h-boron nitride, defect pair of a Be dopant on a B site and antisite B on the N sublattice (BeB–BN), at the measured lattice, charge 0, spin 1/2, about Cs symmetry | r²SCAN on HSE06 geometries | net spin on all the B atoms 0.70 electrons | net spin on all the Be atoms 0.08 electrons | net spin on all the N atoms 0.21 electrons
HfSiO4 [I41/amd], B on Si's site next to Ti on Hf's site, charge 0, spin 1/2, about Cs symmetry | r²SCAN on HSE06 geometries (remark: a lower, rearranged state exists) | net spin on all the B atoms 0.00 electrons | net spin on all the Hf atoms -0.01 electrons | net spin on all the O atoms 1.05 electrons | net spin on all the Si atoms 0.00 electrons | net spin on all the Ti atoms -0.04 electrons